Within PW91, a (100)-oriented Sc2Ni2Sn surface in No. 127 (10.7 Å slab) is found to have a density of states within about 0.2 eV of the Fermi level of 0.580 states/eV per atom.
a (11-20)-oriented ordered PbTe0.5S0.5 surface in No. 166 (4.4 Å slab) was studied in DFT-PBE, where its ionization potential equals 4.85 eV.
The (100) surface of Ga3SbS4 in I4/mmm (13.7 Å film) was studied in DFT-PBE, where its work function equals 4.30 eV.
Within DFT (LDA), V_O^{0} (site 4 of 4) in a sheet of W4S3O5 (36-atom host supercell, chemical potentials taken from the elemental phases) (remark: doubtful: it includes the strain energy of another functional's geometry) is found to have a defect formation energy of 5.05 eV.